Within rev-vdW-DF2, Ga substituting for Ge in Ge1 Sb2 Se4 (R3m) (1 out of 4) is found to have a unit cell dimension a of 4.018 Å, a unit-cell edge length c of 38.80 Å, a mean dopant-site bond length (CN = 3) of 2.591 Å and a relative variation of the volume per atom of -0.535 %.
A (11-20) film of GaAlSbBi (about 9 Å thick (on the ordered crystal's own axes)) was studied in DFT-PBE, where its unit cell dimension a equals 7.752 Å, its length of lattice vector b equals 7.754 Å, its mean nearest-neighbour distance equals 2.712 Å and its thickness excluding van der Waals radii equals 7.542 Å.
AlBNP (P-6m2) was studied in PBE+D3(BJ), where its unit cell dimension a equals 3.163 Å, its unit-cell edge length c equals 6.489 Å, its density equals 2.445 g/cc, its mean nearest-neighbour distance equals 1.826 Å and its average distance from P to its 3 nearest neighbors equals 1.826 Å.
YAuCu4 (F-43m) was studied in DFT-PBE, where its unit cell dimension a equals 7.147 Å.
Measurements on Ag2O (Pn-3m) find a = 4.72 Å (cuprite) and a density of 7.14 g/cm³ (cubic, 289.65 K). Within DFT-PBEsol, cubic Ag2O (Pn-3m) is found to have a unit cell dimension a of 4.707 Å, a density of 7.379 g/cc, a mean nearest-neighbour distance of 2.038 Å and a separation of the closest pair of atoms of 2.038 Å.
Ge1 N8 Si4 Sn1 (R3m) was studied in DFT-PBE, where its unit cell dimension a equals 5.702 Å and its unit-cell edge length c equals 14.27 Å.
Within DFT-PBEsol, Al substituting for Si (site 4 of 5) in ordered TiGe₀.₂₅Si₁.₇₅ (C2) (with 14.3% aluminum) is found to have a unit cell dimension a of 4.817 Å, a length of lattice vector b of 8.258 Å, a unit-cell edge length c of 8.620 Å, a mean dopant-site bond length (CN = 10) of 2.696 Å and a relative variation of the volume per atom of 2.148 %.
Within DFT-PBEsol, a (11-20) thin film of yttrium diboride (with a thickness of about 12 Å) is found to have a unit cell dimension a of 3.817 Å, a length of lattice vector b of 5.668 Å, a mean nearest-neighbour distance of 2.059 Å and a thickness excluding van der Waals radii of 10.06 Å.